Rb2TlZnCl5 (I4/mcm, tetragonal) by r2SCAN+rVV10 => energy of formation -1.80 eV per atom
Ge (Pbcm) by DFT-r2SCAN => energy of formation 0.07 eV per atom
Cs5TaO4F2 (Amm2, orthorhombic) by r2SCAN+rVV10 => energy of formation -2.60 eV per atom
RbAcSn2Cl8 (P-1) by r2SCAN+rVV10 => energy of formation -1.93 eV per atom
FrPbSb (C2/m) by r2SCAN+rVV10 => energy of formation -0.43 eV per atom
Mg2PdBi (P4/mmm, tetragonal) by DFT-r2SCAN => energy of formation -0.39 eV per atom
CsK2InCl6 (R3) by r2SCAN+rVV10 => energy of formation -1.97 eV per atom
V6Rh5Pd (Pm) by DFT-r2SCAN => energy of formation -0.39 eV per atom
LiZn2GaCl6 (C2/c, monoclinic) by r2SCAN+rVV10 => energy of formation -1.39 eV per atom
La2MgAg3Al4 (P-4m2) by DFT-r2SCAN => energy of formation -0.36 eV per atom
Mn2Au6In (C2/m, monoclinic) by DFT-r2SCAN => energy of formation -0.23 eV per atom
Co2OF3 (C2/m, monoclinic) by r2SCAN+U => energy of formation -1.96 eV per atom
Y4Ir3Au (P4/mmm, tetragonal) by DFT-r2SCAN => energy of formation -0.89 eV per atom
Ca3Pd6In2 (Im-3m, cubic) by DFT-r2SCAN => energy of formation -0.71 eV per atom
PmLuSe3 (Cmcm, orthorhombic) by r2SCAN+rVV10 => energy of formation -2.17 eV per atom
Nb4GaSi (P4/mcc, tetragonal) by DFT-r2SCAN => energy of formation -0.49 eV per atom
Sr3Al4Sn2 (P-62m, hexagonal) by DFT-r2SCAN => energy of formation -0.39 eV per atom
Sc4GaCSb (Cmcm, orthorhombic) by DFT-r2SCAN => energy of formation -0.86 eV per atom
La4AsP2O (Cmcm, orthorhombic) by r2SCAN+rVV10 => energy of formation -2.10 eV per atom
Ni2IrCu (Pmm2, orthorhombic) by DFT-r2SCAN => energy of formation 0.06 eV per atom
Fe2MnGa (F-43m) by DFT-r2SCAN => energy of formation -0.11 eV per atom
Li2AgSn (F-43m) by DFT-r2SCAN => energy of formation -0.37 eV per atom
LiMgPSe4 (I-4, tetragonal) by r2SCAN+rVV10 => energy of formation -0.77 eV per atom
Cs3Sm3ZrS8 (R-3m, rhombohedral) by r2SCAN+rVV10 => energy of formation -2.09 eV per atom